We ran r2SCAN+rVV10 on a ScS(100)/Cu(100) junction, lattice match 3 and found that its separation work is 1.65 J m-2, its shortest distance across the interface is 2.44 Å and its contact potential difference Φ(film) − Φ(substrate) is -1.83 eV.
We ran r2SCAN+rVV10 on a TiW(110) [bcc (110)]/AlSb(110) junction (remark: this method failed a lab check: work of separation) and found that its separation work is 2.71 J m-2.
We ran r2SCAN+rVV10 on a Sb2TeSe2(0001)/ZnTe(110) junction and found that its separation work is 0.195 J m-2 and its shortest distance across the interface is 3.66 Å.
When a Cs2P3(111)/AlSb(110) junction is calculated with r2SCAN+rVV10, the separation work is 0.385 J m-2, the shortest distance across the interface is 2.47 Å and the interface dipole potential step ΔV is -2.67 eV.
When a CaAg(010)/BP(110) junction is calculated with r2SCAN+rVV10 (remark: this method failed a lab check: work of separation), the separation work is 1.70 J m-2.
We ran r2SCAN+rVV10 on a Cu2ZnGeS4(110)/Mg2Sn(110) junction and found that its separation work is 1.13 J m-2, its shortest distance across the interface is 2.39 Å and its interface dipole potential step ΔV is 1.32 eV.
When a NaCl(100)/Ba2ZnO3(001) junction is calculated with r2SCAN+rVV10, the separation work is 0.573 J m-2, the shortest distance across the interface is 2.32 Å and the interface dipole potential step ΔV is 0.699 eV.
We ran r2SCAN+rVV10 on a hexagonal BN(0001)/Ta2O5(110) junction and found that its separation work is 0.392 J m-2, its shortest distance across the interface is 2.44 Å and its interface dipole potential step ΔV is -1.02 eV.
When a NaMgF3(001)/CaP(10-10) junction is calculated with r2SCAN+rVV10, the separation work is 1.66 J m-2, the shortest distance across the interface is 2.26 Å and the interface dipole potential step ΔV is 0.331 eV.
We ran r2SCAN+rVV10 on a hexagonal GaN(10-10)/SrAu2O4(100) junction and found that its separation work is 2.28 J m-2, its shortest distance across the interface is 1.48 Å and its interface dipole potential step ΔV is -0.495 eV.
When R-3 SbI3(0001) on P-3m1 MgBr2(0001) is calculated with r2SCAN+rVV10, the separation work is 0.164 J m-2, the shortest distance across the interface is 3.79 Å and the interface dipole potential step ΔV is 0.0855 eV.
We ran r2SCAN+rVV10 on a Sc5Si3(10-10)/SnO2(100) junction (remark: this method failed a lab check: work of separation) and found that its separation work is 4.85 J m-2.